{"formula": "Zr2GaN", "sg": "No. 194", "xc": "WC", "density of states within about 0.4 eV of the Fermi level [states/eV per atom]": 0.362}
{"formula": "Ba2SrMnS6", "sg": "No. 225", "xc": "HSE06", "largest spin moment on one atom [μB]": 3.051}
{"formula": "AuHf", "sg": "P4/nmm", "case": "(001) surface, 18.8 Å film", "xc": "r²SCAN", "surface energy [J/m²]": 2.5}
{"formula": "purple plague (AuAl2)", "sg": "No. 225", "case": "Ir-on-Al substitution, sublattice concentration 1/16", "xc": "r²SCAN+SOC", "density of states within about 0.4 eV of the Fermi level [states/eV per atom]": 0.341}
{"formula": "rock-salt YS", "sg": "Fm-3m", "case": "(001) surface, 8.2 Å film", "xc": "LDA", "surface energy [J/m²]": 0.8}
{"formula": "ordered Cd0.5Zn0.5Se0.5Te0.5", "sg": "No. 24", "case": "Sb-on-Se substitution (site 2 of 2), sublattice concentration 1/8", "xc": "PBEsol", "computed widest gap near the Fermi level [eV]": 0.234, "computed gap between filled and empty levels [eV]": 0.000}
{"formula": "K3NaP2O6F2", "sg": "P-3m1", "case": "neutral K vacancy (6-fold site), 28-atom cell", "xc": "r²SCAN+D3(BJ)", "remark": "doubtful", "net spin moment of the cell [μB]": 1}
{"formula": "Fe4Ni5", "sg": "No. 139", "case": "(100) slab, 11.3 Å thin film", "xc": "HISS", "remark": "doubtful: it includes the strain energy of another functional's geometry", "surface energy [J/m²]": 1.6}
{"formula": "Ca3Mg7Zn2", "sg": "No. 166", "case": "Au-on-Zn substitution, sublattice concentration 1/8", "xc": "HSE06", "remark": "doubtful: it includes the strain energy of another functional's geometry", "substitution energy [eV]": -1.1}
{"formula": "HfZr2S4Se2", "sg": "No. 156", "case": "La-on-Hf substitution, sublattice concentration 1/4", "xc": "MS0", "remark": "doubtful", "computed widest gap near the Fermi level [eV]": 0.598}
{"formula": "Cu3Au-type TiIr3", "case": "(311) slab, 3.5 Å thin film", "xc": "PBEsol", "work function [eV]": 4.7}
{"formula": "InGa3Al3As7", "sg": "No. 160", "case": "neutral As-on-Al antisite (site 3 of 3), 42 atoms per supercell, pure elements as reference", "xc": "r²SCAN", "formation energy [eV]": 2.7}